{"formula": "monoclinic CaInO6SrTa", "sg": "Pc", "xc": "HSE", "calculated band gap E_g [eV]": 5.72}
{"formula": "hexagonal LaPd4B (lanthanum palladium boride)", "sg": "P6/mmm", "xc": "r²SCAN", "calculated band gap E_g [eV]": 0.00}
{"formula": "hexagonal Zr4AlC3 (zirconium aluminum carbide)", "sg": "P6_3/mmc", "xc": "HSE", "calculated band gap E_g [eV]": 0.00}
{"formula": "monoclinic Ge2S3Se", "sg": "P2/c", "xc": "HSE", "calculated band gap E_g [eV]": 1.65}
{"formula": "cubic Sr3BiI3 (strontium bismuth iodide)", "sg": "Pm-3m", "xc": "HSE", "calculated band gap E_g [eV]": 1.85}
{"formula": "InGa2Te3", "sg": "C2/m", "xc": "HSE", "calculated band gap E_g [eV]": 1.75}
{"formula": "Au3ScO6", "sg": "R-3m", "xc": "HSE", "calculated band gap E_g [eV]": 3.13}
{"formula": "monoclinic lanthanum magnesium pentaborate (LaMgB5O10)", "sg": "P2_1/c", "xc": "r²SCAN", "calculated band gap E_g [eV]": 5.63}
{"formula": "Sc3AlO6", "sg": "R3", "xc": "HSE", "calculated band gap E_g [eV]": 6.25}
{"formula": "vacancy-ordered double perovskite rubidium hexachlorozirconate", "sg": "Fm-3m", "xc": "evGW0", "calculated band gap E_g [eV]": 6.88}
{"formula": "SrCa2GeI2", "sg": "C2/m", "xc": "G0W0 with spin-orbit coupling", "calculated band gap E_g [eV]": 1.49}
{"formula": "tetragonal MgGaAlO4 (magnesium gallium aluminum oxide)", "sg": "P4_122", "xc": "HSE", "calculated band gap E_g [eV]": 5.60}
{"formula": "triclinic Ca7CuAl17Se32 (calcium copper aluminum selenide)", "sg": "P1", "xc": "HSE", "calculated band gap E_g [eV]": 2.66}
{"formula": "tetragonal intermetallic La3Tl2", "sg": "P4_2/mnm", "xc": "r²SCAN", "calculated band gap E_g [eV]": 0.00}
{"formula": "hexagonal Ba2Cl2KP", "sg": "P6_3/mmc", "xc": "r²SCAN", "calculated band gap E_g [eV]": 1.66}
{"formula": "monoclinic PdGa5Al3O14 (palladium gallium aluminum oxide)", "sg": "Cm", "xc": "r²SCAN", "calculated band gap E_g [eV]": 1.77}